Computed values

At the DFT (PBEsol) level, the (10-10) surface plane of Cs5CuSb2 [R-3m] (9.2 Å thin film) shows an E_surf of 0.26 J/m2.
At the HSE06 hybrid DFT level, a neutral silicon monovacancy (site 4 of 7) in SnSi13 [Imm2] (Si-rich case, periodic cell with 28 atoms) (remark: doubtful: it includes the strain energy of another functional's geometry) shows a formation energy of 2.88 eV.
According to DFT-LDA, the (100) surface plane of V5Mo2 [C2/m] (9.0 Å thin film) has a computed bandgap of 0.00 eV.
At the r2SCAN+SOC level, a neutral zinc-on-magnesium antisite defect in MgHfCuZn [F-43m] (32-atom supercell, referenced to the pure elements) shows a formation energy of 0.10 eV.
At the DFT-LDA level, Cs4IrS2O2 [P-1] (remark: doubtful: it includes the strain energy of another functional's geometry) shows a ΔE_mix vs. C2/m Cs4IrO4 and C2/m Cs4IrS4 of -14.91 meV atom⁻¹.
According to DFT (PBEsol), a mercury atom occupying a silver lattice site (site 1 of 2) in BaAg2SnSe3Te [P1] (1 out of 8) has a substitutional energy of 0.33 eV.
According to r2SCAN+D3(BJ), a neutral I-on-V antisite in a sheet of MgVI4 (36-atom cell) has a total magnetization of the cell of 16 μ_B and a largest local magnetic moment (spin contribution) of 2.801 μ_B.
According to HSE06 hybrid DFT, V5RhPt4 [P4/mmm] has a density of states N(E) averaged over approximately E_F ± 0.2 eV of 0.560 states/eV per atom.
According to PBEsol+DMFT, the (001) surface plane of Nb2O2F3 [C2/c] (5.4 Å thin film) has a largest long-lived d-shell local moment in the paramagnetic state of 0.807 μ_B and a max. instantaneous d moment of 1.495 μ_B.
At the MS2 level, Y4Si3Ge3 [Cm] shows a density of states N(E) averaged over approximately E_F ± 0.4 eV of 0.332 states/eV per atom.
According to PET-OMAD-S (machine-learned potential), Pd3PtCu4 [Im-3m] has a G_Hill of 43.86 GPa, a VRH Young's modulus of 121.5 GPa, a Γ-point frequency of the computational cell's topmost phonon branch of 240.6 cm⁻¹, a ΔE_mix vs. Pm-3m PdCu and Pm-3m PtCu of -10.62 meV atom⁻¹ and a Voigt-Reuss-Hill Poisson ratio ν_VRH of 0.385.
According to v2-sregTM, the (110) surface of Zr2PdGa [P4/mmm] (4.3 Å film) has a density of states N(E) averaged over approximately E_F ± 0.2 eV of 1.515 states/eV per atom.
At the rVV10 level, an iodine atom occupying a tellurium lattice site in HfSTe [P-3m1] (1 out of 8) shows a substitutional energy of -0.47 eV.
According to HISS, the (11-20) surface of CdZn3Se3Te [P3m1] (4.1 Å film) has an electron affinity (EA) of 2.97 eV.
At the HSE06 hybrid DFT level, In substituting for Mg (next to 4 Se) in MgCdSSe [P3m1] (1 in 8) shows a computed largest gap near E_F of 2.149 eV and a computed gap between the highest occupied and lowest unoccupied levels of 0.000 eV.
According to r2SCAN meta-GGA, Zr2FeIn [P4/mmm] (remark: doubtful: it relaxed to a cell whose proportions differ from the given one's by over 8%) has a bulk modulus B of 107 GPa.